DFT results

With rev-vdW-DF2, we obtain for As2SO2 (space group C2) (+4.5% biaxial strain in the (001) plane) a conduction-band effective mass of 0.85 m₀.
Calculations on trigonal Ge3SeTe2 (space group P3m1) with rev-vdW-DF2 yield a conduction-band effective mass of 0.30 m₀.
With PBEsol, we obtain for tetragonal Sr2LuO3F (space group P4/nmm) a conduction-band effective mass of 0.43 m₀.
With rVV10, we obtain for monoclinic GaNCl (space group C2/m) (remark: doubtful) a conduction-band effective mass of 1.15 m₀.
Calculations on orthorhombic InGaN2 (space group Pmc21) with TPSS yield a conduction-band effective mass of 0.05 m₀.
With GLLB-SC, we obtain for cubic SnS2 (space group Fd-3m) (at 1 GPa) a conduction-band effective mass of 0.44 m₀.
With PBEsol, we obtain for monoclinic BeZnSe2 (space group Cm) (-0.8% uniaxial strain along [010]) a conduction-band effective mass of 0.17 m₀.
With r2SCAN+SOC, we obtain for tetragonal CsHI2 (space group I4/mcm) (-1.5% uniaxial strain along [100]) a conduction-band effective mass of 0.68 m₀.
Calculations on trigonal Na2SnF6 (space group P-31m) with PBEsol yield a conduction-band effective mass of 0.67 m₀.
Calculations on AuAl3In2Se8 (space group P-4) (on the lattice of AgAl3In2Se8) with PBEsol yield a conduction-band effective mass of 0.14 m₀.
Calculations on orthorhombic In7AlSb8 (space group Amm2) with r2SCAN (remark: doubtful: the gap is so narrow that the bands may be inverted) yield a conduction-band effective mass of 0.02 m₀.
With r2SCAN+D3(BJ), we obtain for monoclinic Hf2Zr2S5Se3 (space group Pm) a conduction-band effective mass of 0.49 m₀.